- trigonal LuYO₃ (space group No. 156): DFT (PBE) total (electronic + ionic) dielectric constant 21.3
- InBiSe₃, freestanding sheet, uniaxially strained in-plane by +2.4%, normal to a shortest lattice vector: DFT (PBE) strain energy 2.971 meV atom⁻¹, σ_2D (uniaxial, tensile positive) 1.355 N/m